Calculated properties

compound  system  functional  mean bond length from Fe to ammonia [Å]  mean bond length from Fe to water [Å]  number of hydrogen bonds donated to the outer waters  number of hydrogen bonds accepted from the outer waters
aqueous [Fe(NH3)5(H2O)]²⁺  octahedral, quintet  B3LYP-D4/C-PCM with 12 explicit outer waters  2.225  2.276  7  1
[Fe(NH3)2(H2O)4]³⁺ in aqueous solution  high-spin octahedral, S = 5/2  B3LYP-D4/C-PCM with 12 explicit outer waters  2.134  2.045  8  1
[Fe(NH3)2(H2O)4]²⁺ in aqueous solution  octahedral, S = 2  B3LYP-D4/C-PCM with 12 explicit outer waters  2.172  2.212  8  3